Computed values

Ga2CS (R3m), (11-20) surface, 3.5 Å film by DFT (PBE) => electron affinity 3.91 eV